DFT results

r2SCAN+rVV10 run on initially bare Rh(111), after adsorbing 8.0 S per nm², 0.75 nm² cell (remark: from a provisional projection; r2SCAN+rVV10's magnetism here may be an artefact) finished: back-bond strength as mean ICOHP before modification, Rh–Rh bonds that stay intact at surface Rh bonding to 1 added S = -1.27 eV, final-state average ICOHP of the unbroken back bonds to Rh of surface Rh atoms having 1 added S neighbours = -1.16 eV